aluminum nitride (AlN), complex of a Sc-for-Al substitution and a N vacancy, charge +3, atom: Sc with 4 N at 2.00 to 2.86 Å, part of the defect | r²SCAN | ground-state Bader charge of Sc 1.81 e
Sc interstitial in hydrogenated amorphous silicon nitride (a-SiN:H, 20 at.% H), charge +3, mean over cells' lowest sites | r²SCAN (remark: the glass is a bond-switching model) | Bader charge of Sc 2.02 e | total magnetisation 0.0 μB
cubic Sc2O3 in Ia-3, F on O's site next to N on O's site, charge 0 | r²SCAN | average Bader charge of 2 Sc atoms 3.1 Å from the defect center 2.04 e | Q_Sc (Bader, single atom at r = 3.2 Å from the defect centre) 2.03 e | Q_O (Bader, single atom at r = 3.2 Å from the defect centre) -1.37 e | Q_O (Bader, single atom at r = 3.4 Å from the defect centre) -1.37 e | Q_O (Bader, single atom at r = 3.9 Å from the defect centre) -1.38 e | Q_O (Bader, single atom at r = 4.2 Å from the defect centre) -1.38 e
baddeleyite-type hafnia, complex of a S-for-O substitution and a Sc-for-Hf substitution, charge +1, on the O site with 3 Hf at 2.04 to 2.14 Å, atom: Sc with 6 O at 2.02 to 2.29 Å and 1 S at 2.46 Å, part of the defect | r²SCAN | ground-state Bader charge of Sc 2.04 e
Re in P63/mmc, Sc migration by the vacancy mechanism, on Re's site, paired with a vacancy of Re | r²SCAN | Bader charge on Sc in the most stable configuration 1.46 e | magnetic moment of Sc in the lowest-energy state 0 μB | ground-state relaxation volume 0.0 Å3 | nearest scandium-rhenium separation in the lowest-energy state 2.67 Å